α-cristobalite SiO2(101) with 4.9 Q³ silanols/nm², O atom (in C4H12NO3Si; bonded to H and O; accepting an H bond from O, donating an H bond to O) of the adsorbed product of the step O-SiH2(NHtBu)* + O3 → O-SiH(NHtBu)(OOOH)* (earlier: SiH2(NHtBu)2 binds at O-H and loses NHtBu as tBuNH2), areal coverage of 0.61 per square nanometer / r²SCAN ΔSCF on r²SCAN+rVV10 geometries (remark: its lab check passed, but had no case like this; the product may have lower forms; less sure, as electrons probably drifted into a level that the hole pulls down) / O 1s binding energy (referenced to the vacuum level of the adsorbate-free surface, calibrated to one measured line) 539.46 eV / O 1s relative binding energy (substrate line set to zero) 1.49 eV / screening component of the substrate-referenced oxygen 1s binding-energy shift -0.25 eV
[Pb(C3H4N2)2(H2O)2]²⁺(aq), seesaw, singlet, ligand bound by 2 ring N, protonated at ring N ×2; ligand, in any protonation state: imidazole / ωB97M-V/SMD//B3LYP-D4 with 12 explicit outer waters / net IAO charge on the outer-sphere waters 0.34 e
bare WC(0001), ending in W, ordered monolayer of the phosphonic acid C4H11O3P (R-PO(OH)2 → RPO3H* + ½ H2, R = butyl), packing density 3.9 molecules/nm², 2 per supercell / rev-vdW-DF2 / number of gauche defects in the tails 0 per cell / average number of bonds to the surface 3 per molecule / average O(molecule)–W(surface) bond distance 2.26 angstrom
clean CoO(100) surface, reaction Co* + H(Me2amd)(g) → Co(Me2amd)* + H* (on O) (Me2amd = N,N'-dimethylacetamidinate) at a top Co atom (originally bonded to 5 O), in-plane supercell area: 1.42 nm2 / r²SCAN+rVV10 (remark: not checked against measurements; a state may be metastable) / reaction energy of ligand uptake -1.41 eV
alpha-alumina, point defect Pt_i, spin state with total moment 0 μB for defect charge +2 and 1 μB for defect charge +1 / r²SCAN (remark: such barriers missed their lab check, and real ones can be far lower) / classical electron capture barrier at charge +2 from the configuration coordinate diagram 1.27 eV / Eb (Marcus), electron capture, q = +2 0.75 eV / classical barrier to hole trapping by the defect in charge state +1, from configuration-coordinate curves 0.29 eV / ΔEb for h⁺ capture (Marcus), initial charge state +1 0.17 eV
Si0.5Ge0.5(100)(2×1) with two H per dimer (one on each atom), etch step (*Ge)(*Si)(*SiH)GeH + H2O(g) → (*Ge)(*Si)GeH(OH) + *SiH2 (H2O breaking the Ge-Si dimer bond), reactive Ge (initial bond lengths to H, Si, Si, Ge of 1.54, 2.40, 2.46, 2.44 Å), scission of the 2.46 Å bond, 1.22 nm² supercell / transition-state theory on RPBE//r²SCAN+rVV10 (remark: r2SCAN+rVV10 missed its lab check on barriers; one random arrangement of the alloy) / log10 of the reaction rate per free site in s⁻¹ from the gas phase at 1 Torr and 25 °C -23.1 / log10 of the reaction rate per free site in s⁻¹ from the gas phase at 1 Torr and 250 °C -11.9 / log10 of the reaction rate per free site in s⁻¹ from the gas phase at 1 Torr and 600 °C -5.8
rhombohedral Bi2Se3 (R-3m), Sn on Bi's site / r²SCAN+rVV10 with HSE06 band edges (remark: this method missed its lab check on levels) / zero-phonon line energy E_ZPL for capture of a hole by the defect with charge -1 0.46 eV / relaxation energy for hole capture in charge state -1 0.22 eV / classical barrier height Eb for nonradiative h⁺ capture at q = -1 0.06 eV
the reaction MoF5* + H* → MoF4* + HF* on Si-terminated Mo5Si3(110) / r²SCAN+rVV10//rev-vdW-DF2 (remark: this method puts whole depositions too far uphill) / ΔE_rxn (species adsorbed separately) 1.58 eV
transformation of surface-bound Mo(NH3)Cl5 into surface-bound Mo(HCl)(NH2)Cl4 on the Mo/N-terminated (001) facet of β-phase Mo2N / rev-vdW-DF2 (remark: this method puts whole depositions too far uphill) / ΔE_rxn (species adsorbed separately) 1.45 eV
adsorbed SiH3N(CH3)2 on the Si-terminated (111) surface of C54-phase TiSi2 at a N(CH3)2 precoverage of 3.7 nm⁻², periodic surface cell of 1.36 square nanometres / optB88-vdW//rev-vdW-DF2 (remark: the same calculation in rev-vdW-DF2 missed its lab check on clean surfaces; an adsorbed state may be short-lived; it may split as it lands; it binds differently on the clean surface) / adsorption energy relative to that on the clean surface (positive = destabilized) 0.41 eV
In-Ga-Zn oxide (amorphous, 10:1:1 metal atomic ratio), O atom (bonded to 4 In; 3.34 Å from the defect) at an O vacancy (charge 0; the missing O was bonded to 2 In and 1 Ga; nearest metals Ga at 1.5 Å, In at 1.6 Å, In at 2.3 Å, In at 3.2 Å and In at 3.5 Å) / r²SCAN (remark: such values missed their lab check; a learned potential made the glass) / ¹⁷O quadrupole coupling constant (C_Q) 0.76 MHz / electric-field-gradient (EFG) asymmetry η 0.22
the reaction Al(CH3)2Cl* → Al(CH3)2* + Cl* on Al/Rh-terminated RhAl(110) precovered with 11.9 F per nm², 1.01 nm² cell / rev-vdW-DF2 (remark: this method missed its lab check on clean surfaces' barriers; the layer has a lower arrangement that the search missed; the surface itself rearranges; may include a further rebuilding of the surface; any barrier to entering the layer is left out) / apparent activation energy relative to the gas-phase reactant -1.49 eV
formation of [Ta(C7H4O3)(OH)3(H2O)] from [TaO(OH)3(H2O)2] and C7H6O3 in aqueous solution with release of 2 H2O, ligand, in any protonation state: salicylate / PBE0-D3(BJ)/SMD//B3LYP-D4 with 12 explicit outer waters (remark: not checked against measurements, and ωB97M-V/SMD's mean absolute error on binding constants is 2.5 log units) / log10(Keq) at T = 25 °C 7.9
bare Pt(111), N atom (in H3NSi3; bonded to 3 Si, and to Pt of the surface) of reacted trisilylamine (split into H3NSi3 (on Pt) and 6 × H (on Pt)), coverage 0.94 per nm² / r²SCAN ΔSCF on r²SCAN+rVV10 geometries (remark: its lab check passed, but had no case like this; other products may be lower) / N 1s binding energy (referenced to the Fermi level, calibrated to one measured line) 397.00 eV
the gas-phase abstraction Ru(C6H6)(chd) + O → Ru(cyclo[CH2CHCHCHCHCH])(C6H6) + OH, chd: 1,3-cyclohexadiene / PBE0-D3(BJ)//ωB97X-D3(BJ) (remark: the same calculation in ωB97M-V missed its lab check on transition metals' reaction enthalpies) / 298 K reaction enthalpy -75.2 kJ mol⁻¹
In-Ga-Zn oxide (amorphous, 1:3:6 metal atomic ratio), O atom (bonded to 2 Ga and 1 Zn; 1.67 Å from the defect) at an O vacancy holding one H (charge -1; as H on metal; the missing O was bonded to 2 Ga and 1 Zn; nearest metals Ga at 1.7 Å, Zn at 1.9 Å, Ga at 2.5 Å, Zn at 3.2 Å and Ga at 3.3 Å) / r²SCAN (remark: such values missed their lab check; a learned potential made the glass; it may ionize in a larger cell; metals trap two of the electrons, and in HSE06 such forms are almost never as stable as charge +1) / ¹⁷O quadrupole coupling constant (C_Q) 3.32 MHz / electric-field-gradient (EFG) asymmetry η 0.73